Computed values

bare Co(0001) surface, surface Co atom (bonded to 9 Co, and to Mo of the adsorbate; 0.1 Å below the adsorbate-free surface's top heavy atom) beside the adsorbed product of the step MoO2Cl* → MoO2* + Cl* (earlier: MoO2Cl2 dissociates at its bond to Cl), at a coverage of 1.19/nm² by r2SCAN ΔSCF on r2SCAN+rVV10 geometries (remark: its lab check passed, but had no case like this; its calibration, in a metal, may not carry over; the product may have lower forms; about the mean of a spin-split line) → E_B(Co 2p3/2) (E_F = 0, calibrated to one experimental line) 778.57 eV